Formula & Case & Functional & Remark & Infrared intensity per cell for polarization perpendicular to the surface [km/mol] \\
\hline
a-SiO2 terminated by OH at an areal density of 4.1 nm⁻² & band of the Si-O stretch of OH bonded to Si (mixed with the motion of the slab's own bonds; 4 modes per cell) at the reacting site before the step O-H* + SiMe3(NC4H8) → O-SiMe2(NC4H8)* + CH4, lateral cell size 1.5 nm² & rev-vdW-DF2 & not checked against measurements; one small patch, and a learned potential made the glass & 220 \\